Computed values

We ran r2SCAN on orthorhombic Hf<sub>24</sub>GaGe<sub>15</sub> (space group Imm2, no. 44) and found that its net magnetization is 0.00 Bohr magnetons per atom.

When tetragonal Hg<sub>16</sub>CdBe<sub>15</sub>Te<sub>32</sub> (space group I-4, no. 82) is calculated with HSEsol, the net magnetization is 0.00 Bohr magnetons per atom.

When tetragonal AgCuHgSiS<sub>4</sub> (space group I-4, no. 82) is calculated with r²SCAN+rVV10, the net magnetization is 0.00 Bohr magnetons per atom.

When alumotantite (AlTaO<sub>4</sub>) is calculated with r2SCAN, the net magnetization is 0.00 Bohr magnetons per atom.